Simulation summary

antifluorite Mg2Sn (Fm-3m), (110) surface, 11.9 Å film by r2SCAN -> CBM depth below vacuum 3.71 eV
HfPt3Se4Te4 (P3m1, no. 156), isolated sheet, 2 layers thick by r2SCAN (remark: doubtful) -> CBM depth below vacuum 5.48 eV
tetradymite-type Sb2SeTe2 (R-3m, no. 166), isolated sheet, 2 layers thick by HSE03 -> CBM depth below vacuum 4.35 eV
ordered InSe0.5S0.5 (P21/m, no. 11), isolated sheet, 2 layers thick by LDA -> CBM depth below vacuum 4.24 eV
CdTeMoO6 (P-421m, no. 113), isolated sheet, 2 layers thick by r²SCAN+D3(BJ) -> CBM depth below vacuum 4.88 eV
ordered AlP0.5As0.5 (P3m1, no. 156), (11-20) surface, 11.9 Å thick layer by vdW-DF-C09 -> CBM depth below vacuum 3.79 eV
arsenic triselenide (C2/m, no. 12), isolated sheet, 2 layers thick by PBEsol+D3 -> CBM depth below vacuum 4.36 eV
CdSe, (10-10) film, about 11 Å thick by PBEsol -> CBM depth below vacuum 4.55 eV
germanium arsenide, isolated sheet by r2SCAN -> CBM depth below vacuum 3.74 eV
w-boron nitride, (10-10) surface, 6.6 Å thick layer by HSE06@PBE -> CBM depth below vacuum 1.08 eV [experimental value: BN (cubic, F-43m): electron affinity -0.3 eV]
ordered Ga0.5Al0.5As (Cm, no. 8), (010) surface, 10.0 Å thick layer by HSE06@PBE -> CBM depth below vacuum 3.61 eV
ordered In0.5Al0.5N (Pmn21, no. 31), (100) surface, 6.6 Å thick layer by PBEsol -> CBM depth below vacuum 4.28 eV
low cristobalite (silica), (001) surface, 5.3 Å thick layer by PBE+D3(BJ) -> CBM depth below vacuum 4.19 eV [experimental value: SiO2 (amorphous): electron affinity 0.9 eV (300 K, approximate)]
SnSe2 (P6222), (10-11) surface, 10.1 Å film by PBE (remark: doubtful: the cells may differ in a second way, such as a distortion that only some of them made, so their differences needn't come from the stated change) -> CBM depth below vacuum 5.38 eV [experimental value: SnSe2 (P-3m1): electron affinity 5.18 eV (n-type)]
ordered Hf0.5Ti0.5O2 (P21, no. 4), (001) surface, 10.2 Å thick layer by PBEsol -> CBM depth below vacuum 1.68 eV
AlGa2B3N6 (Cm, no. 8), (010) surface, 8.6 Å thick layer by SCAN (remark: doubtful: the cells may differ in a second way, such as a distortion that only some of them made, so their differences needn't come from the stated change) -> CBM depth below vacuum 3.07 eV
InGa2PAs2 (Imm2, no. 44), (100) surface, 8.1 Å thick layer by PBE -> CBM depth below vacuum 3.82 eV
disilicon dinitride oxide (Cmc21, no. 36), (110) surface, 14.1 Å thick layer by r2SCAN -> CBM depth below vacuum 2.59 eV
chalcopyrite magnesium germanium phosphide, (110) surface, 4.1 Å thick layer by PBEsol -> CBM depth below vacuum 4.21 eV
zirconia (P42/nmc, no. 137), (100) surface, 9.0 Å thick layer by r2SCAN -> CBM depth below vacuum 1.86 eV [experimental value: ZrO2 (phase not stated): electron affinity 2.07 eV]
thortveitite-type magnesium pyroarsenate (C2/m, no. 12), (110) surface, 15.3 Å thick layer by r²SCAN+rVV10 -> CBM depth below vacuum 3.89 eV
scheelite-type zirconium silicate, (001) surface, 5.3 Å thick layer by PBE -> CBM depth below vacuum 3.27 eV
zinc-blende Si0.5Ge0.5, (110) surface, 4.0 Å thick hydrogen-passivated film by PBE -> CBM depth below vacuum 2.86 eV
h-magnesium oxide, (0001) surface, 6.3 Å thick layer by HSE06 -> CBM depth below vacuum 1.94 eV [experimental value: MgO (Fm-3m): electron affinity 1.2 eV]